Simulation summary

* gaseous SnH3Me, name: trihydrido(methyl)tin: binary-encounter-Bethe (BEB) theory on Hartree-Fock orbitals with an ωB97M-V threshold (remark: not checked against measurements) total electron-impact ionization cross section at 100 eV 7.63 Å², total electron-impact ionization cross section at 200 eV 5.69 Å², total electron-impact ionization cross section at 500 eV 3.18 Å², total electron-impact ionization cross section at 1000 eV 1.89 Å²
* gaseous Ni(O2CH)2, name: bis(formato)nickel: binary-encounter-Bethe (BEB) theory on Hartree-Fock orbitals with an ωB97M-V threshold (remark: not checked against measurements; Hartree-Fock's electronic state may differ from DFT's; a ground state's spin is unsure) total electron-impact ionization cross section at 100 eV 11.1 Å², total electron-impact ionization cross section at 200 eV 10.0 Å², total electron-impact ionization cross section at 500 eV 6.61 Å², total electron-impact ionization cross section at 1000 eV 4.23 Å²
* gaseous TaF5(PMe3), name: pentafluoro(trimethylphosphine)tantalum: binary-encounter-Bethe (BEB) theory on Hartree-Fock orbitals with an ωB97M-V threshold (remark: not checked against measurements; Hartree-Fock's electronic state may differ from DFT's) total electron-impact ionization cross section at 100 eV 18.2 Å², total electron-impact ionization cross section at 200 eV 15.8 Å², total electron-impact ionization cross section at 500 eV 10.0 Å², total electron-impact ionization cross section at 1000 eV 6.25 Å²
* gaseous tBuF, name: tert-butyl fluoride: binary-encounter-Bethe (BEB) theory on Hartree-Fock orbitals with an ωB97M-V threshold (remark: not checked against measurements) total electron-impact ionization cross section at 100 eV 11.1 Å², total electron-impact ionization cross section at 200 eV 9.13 Å², total electron-impact ionization cross section at 500 eV 5.51 Å², total electron-impact ionization cross section at 1000 eV 3.38 Å²
* gaseous InBr3(C2H4), name: tribromo(ethylene)indium: binary-encounter-Bethe (BEB) theory on Hartree-Fock orbitals with an ωB97M-V threshold (remark: not checked against measurements) total electron-impact ionization cross section at 100 eV 19.5 Å², total electron-impact ionization cross section at 200 eV 15.0 Å², total electron-impact ionization cross section at 500 eV 8.72 Å², total electron-impact ionization cross section at 1000 eV 5.28 Å²
* gaseous In(CF3)3, name: tris(trifluoromethyl)indium: binary-encounter-Bethe (BEB) theory on Hartree-Fock orbitals with an ωB97M-V threshold (remark: not checked against measurements) total electron-impact ionization cross section at 100 eV 15.4 Å², total electron-impact ionization cross section at 200 eV 14.7 Å², total electron-impact ionization cross section at 500 eV 9.99 Å², total electron-impact ionization cross section at 1000 eV 6.45 Å²
* gaseous BaF2, name: barium difluoride: binary-encounter-Bethe (BEB) theory on Hartree-Fock orbitals with an ωB97M-V threshold (remark: not checked against measurements; too low, as an outer core shell is left out) total electron-impact ionization cross section at 100 eV 5.91 Å², total electron-impact ionization cross section at 200 eV 5.08 Å², total electron-impact ionization cross section at 500 eV 3.20 Å², total electron-impact ionization cross section at 1000 eV 2.00 Å²
* gaseous Lu(OH)3, name: trihydroxolutetium: binary-encounter-Bethe (BEB) theory on Hartree-Fock orbitals with an ωB97M-V threshold (remark: not checked against measurements; Hartree-Fock's electronic state may differ from DFT's) total electron-impact ionization cross section at 100 eV 9.43 Å², total electron-impact ionization cross section at 200 eV 8.35 Å², total electron-impact ionization cross section at 500 eV 5.57 Å², total electron-impact ionization cross section at 1000 eV 3.66 Å²
* gaseous PO(OMe), name: methoxooxophosphorus: binary-encounter-Bethe (BEB) theory on Hartree-Fock orbitals with an ωB97M-V threshold (remark: not checked against measurements) total electron-impact ionization cross section at 100 eV 8.00 Å², total electron-impact ionization cross section at 200 eV 6.66 Å², total electron-impact ionization cross section at 500 eV 4.05 Å², total electron-impact ionization cross section at 1000 eV 2.49 Å²
* gaseous SO, name: sulfur monoxide: binary-encounter-Bethe (BEB) theory on Hartree-Fock orbitals with an ωB97M-V threshold (remark: not checked against measurements) total electron-impact ionization cross section at 100 eV 4.35 Å², total electron-impact ionization cross section at 200 eV 3.55 Å², total electron-impact ionization cross section at 500 eV 2.12 Å², total electron-impact ionization cross section at 1000 eV 1.30 Å²
* gaseous B(CF3), name: (trifluoromethyl)boron: binary-encounter-Bethe (BEB) theory on Hartree-Fock orbitals with an ωB97M-V threshold (remark: not checked against measurements) total electron-impact ionization cross section at 100 eV 5.94 Å², total electron-impact ionization cross section at 200 eV 5.35 Å², total electron-impact ionization cross section at 500 eV 3.50 Å², total electron-impact ionization cross section at 1000 eV 2.23 Å²
* gaseous AlH2(NCO), name: dihydrido(isocyanato)aluminium: binary-encounter-Bethe (BEB) theory on Hartree-Fock orbitals with an ωB97M-V threshold (remark: not checked against measurements) total electron-impact ionization cross section at 100 eV 7.40 Å², total electron-impact ionization cross section at 200 eV 5.98 Å², total electron-impact ionization cross section at 500 eV 3.57 Å², total electron-impact ionization cross section at 1000 eV 2.18 Å²
* gaseous Cl2, name: chlorine: binary-encounter-Bethe (BEB) theory on Hartree-Fock orbitals with an ωB97M-V threshold (remark: not checked against measurements) total electron-impact ionization cross section at 100 eV 6.11 Å², total electron-impact ionization cross section at 200 eV 4.73 Å², total electron-impact ionization cross section at 500 eV 2.71 Å², total electron-impact ionization cross section at 1000 eV 1.63 Å²
* gaseous GaO(OH), name: hydroxooxogallium: binary-encounter-Bethe (BEB) theory on Hartree-Fock orbitals with an ωB97M-V threshold (remark: not checked against measurements) total electron-impact ionization cross section at 100 eV 6.38 Å², total electron-impact ionization cross section at 200 eV 5.53 Å², total electron-impact ionization cross section at 500 eV 3.61 Å², total electron-impact ionization cross section at 1000 eV 2.32 Å²
* gaseous GeMeCl3, name: trichloro(methyl)germane: binary-encounter-Bethe (BEB) theory on Hartree-Fock orbitals with an ωB97M-V threshold (remark: not checked against measurements) total electron-impact ionization cross section at 100 eV 13.9 Å², total electron-impact ionization cross section at 200 eV 10.8 Å², total electron-impact ionization cross section at 500 eV 6.20 Å², total electron-impact ionization cross section at 1000 eV 3.72 Å²
* gaseous SnCl3(OCH2CF3), name: trichloro(2,2,2-trifluoroethoxo)tin: binary-encounter-Bethe (BEB) theory on Hartree-Fock orbitals with an ωB97M-V threshold (remark: not checked against measurements) total electron-impact ionization cross section at 100 eV 18.7 Å², total electron-impact ionization cross section at 200 eV 15.6 Å², total electron-impact ionization cross section at 500 eV 9.51 Å², total electron-impact ionization cross section at 1000 eV 5.87 Å²
* gaseous SnOBr, name: bromooxotin: binary-encounter-Bethe (BEB) theory on Hartree-Fock orbitals with an ωB97M-V threshold (remark: not checked against measurements) total electron-impact ionization cross section at 100 eV 8.42 Å², total electron-impact ionization cross section at 200 eV 6.44 Å², total electron-impact ionization cross section at 500 eV 3.68 Å², total electron-impact ionization cross section at 1000 eV 2.20 Å²
* gaseous IrOF3, name: trifluorooxoiridium: binary-encounter-Bethe (BEB) theory on Hartree-Fock orbitals with an ωB97M-V threshold (remark: not checked against measurements; Hartree-Fock's electronic state may differ from DFT's) total electron-impact ionization cross section at 100 eV 7.91 Å², total electron-impact ionization cross section at 200 eV 7.35 Å², total electron-impact ionization cross section at 500 eV 4.90 Å², total electron-impact ionization cross section at 1000 eV 3.14 Å²
* gaseous PCl3, name: phosphorus trichloride: binary-encounter-Bethe (BEB) theory on Hartree-Fock orbitals with an ωB97M-V threshold (remark: not checked against measurements) total electron-impact ionization cross section at 100 eV 11.5 Å², total electron-impact ionization cross section at 200 eV 8.85 Å², total electron-impact ionization cross section at 500 eV 5.06 Å², total electron-impact ionization cross section at 1000 eV 3.03 Å²
* gaseous CoO2, name: cobalt dioxide: binary-encounter-Bethe (BEB) theory on Hartree-Fock orbitals with an ωB97M-V threshold (remark: not checked against measurements; its ionization threshold is unsure; Hartree-Fock's electronic state may differ from DFT's; a ground state's spin is unsure; spin-contaminated) total electron-impact ionization cross section at 100 eV 5.34 Å², total electron-impact ionization cross section at 200 eV 4.94 Å², total electron-impact ionization cross section at 500 eV 3.35 Å², total electron-impact ionization cross section at 1000 eV 2.17 Å²
* gaseous MeCHO, name: acetaldehyde: binary-encounter-Bethe (BEB) theory on Hartree-Fock orbitals with an ωB97M-V threshold (remark: not checked against measurements) total electron-impact ionization cross section at 100 eV 6.13 Å², total electron-impact ionization cross section at 200 eV 5.08 Å², total electron-impact ionization cross section at 500 eV 3.08 Å², total electron-impact ionization cross section at 1000 eV 1.89 Å²
* gaseous B(NCO)3, name: tris(isocyanato)borane: binary-encounter-Bethe (BEB) theory on Hartree-Fock orbitals with an ωB97M-V threshold (remark: not checked against measurements) total electron-impact ionization cross section at 100 eV 12.9 Å², total electron-impact ionization cross section at 200 eV 11.2 Å², total electron-impact ionization cross section at 500 eV 7.01 Å², total electron-impact ionization cross section at 1000 eV 4.37 Å²
* gaseous HOCO, name: hydroxyformyl radical: binary-encounter-Bethe (BEB) theory on Hartree-Fock orbitals with an ωB97M-V threshold (remark: not checked against measurements) total electron-impact ionization cross section at 100 eV 4.42 Å², total electron-impact ionization cross section at 200 eV 3.88 Å², total electron-impact ionization cross section at 500 eV 2.46 Å², total electron-impact ionization cross section at 1000 eV 1.54 Å²
* gaseous GaMe2(CF3), name: dimethyl(trifluoromethyl)gallium: binary-encounter-Bethe (BEB) theory on Hartree-Fock orbitals with an ωB97M-V threshold (remark: not checked against measurements) total electron-impact ionization cross section at 100 eV 12.5 Å², total electron-impact ionization cross section at 200 eV 10.8 Å², total electron-impact ionization cross section at 500 eV 6.95 Å², total electron-impact ionization cross section at 1000 eV 4.41 Å²
* gaseous WO2H(OiPr), name: hydrido(isopropoxo)dioxotungsten: binary-encounter-Bethe (BEB) theory on Hartree-Fock orbitals with an ωB97M-V threshold (remark: not checked against measurements; Hartree-Fock's electronic state may differ from DFT's) total electron-impact ionization cross section at 100 eV 15.1 Å², total electron-impact ionization cross section at 200 eV 12.7 Å², total electron-impact ionization cross section at 500 eV 7.79 Å², total electron-impact ionization cross section at 1000 eV 4.81 Å²
* gaseous BCl2(OtBu), name: (tert-butoxy)dichloroborane: binary-encounter-Bethe (BEB) theory on Hartree-Fock orbitals with an ωB97M-V threshold (remark: not checked against measurements) total electron-impact ionization cross section at 100 eV 18.3 Å², total electron-impact ionization cross section at 200 eV 14.7 Å², total electron-impact ionization cross section at 500 eV 8.65 Å², total electron-impact ionization cross section at 1000 eV 5.25 Å²
* gaseous NFBr, name: bromofluoronitrogen: binary-encounter-Bethe (BEB) theory on Hartree-Fock orbitals with an ωB97M-V threshold (remark: not checked against measurements) total electron-impact ionization cross section at 100 eV 5.93 Å², total electron-impact ionization cross section at 200 eV 4.92 Å², total electron-impact ionization cross section at 500 eV 3.00 Å², total electron-impact ionization cross section at 1000 eV 1.85 Å²
* gaseous ZnCl2(NHMe2), name: dichloro(dimethylamine)zinc: binary-encounter-Bethe (BEB) theory on Hartree-Fock orbitals with an ωB97M-V threshold (remark: not checked against measurements) total electron-impact ionization cross section at 100 eV 16.5 Å², total electron-impact ionization cross section at 200 eV 13.3 Å², total electron-impact ionization cross section at 500 eV 8.04 Å², total electron-impact ionization cross section at 1000 eV 4.98 Å²
* gaseous GaF2Br, name: bromodifluorogallium: binary-encounter-Bethe (BEB) theory on Hartree-Fock orbitals with an ωB97M-V threshold (remark: not checked against measurements) total electron-impact ionization cross section at 100 eV 7.62 Å², total electron-impact ionization cross section at 200 eV 6.59 Å², total electron-impact ionization cross section at 500 eV 4.27 Å², total electron-impact ionization cross section at 1000 eV 2.74 Å²
* gaseous CFCl, name: chlorofluoromethylene: binary-encounter-Bethe (BEB) theory on Hartree-Fock orbitals with an ωB97M-V threshold (remark: not checked against measurements) total electron-impact ionization cross section at 100 eV 5.47 Å², total electron-impact ionization cross section at 200 eV 4.56 Å², total electron-impact ionization cross section at 500 eV 2.78 Å², total electron-impact ionization cross section at 1000 eV 1.72 Å²
* gaseous CoHF, name: fluorohydridocobalt: binary-encounter-Bethe (BEB) theory on Hartree-Fock orbitals with an ωB97M-V threshold (remark: not checked against measurements; Hartree-Fock's electronic state may differ from DFT's) total electron-impact ionization cross section at 100 eV 4.39 Å², total electron-impact ionization cross section at 200 eV 3.99 Å², total electron-impact ionization cross section at 500 eV 2.72 Å², total electron-impact ionization cross section at 1000 eV 1.77 Å²
* gaseous SF5, name: sulfur pentafluoride: binary-encounter-Bethe (BEB) theory on Hartree-Fock orbitals with an ωB97M-V threshold (remark: not checked against measurements) total electron-impact ionization cross section at 100 eV 6.80 Å², total electron-impact ionization cross section at 200 eV 6.54 Å², total electron-impact ionization cross section at 500 eV 4.47 Å², total electron-impact ionization cross section at 1000 eV 2.88 Å²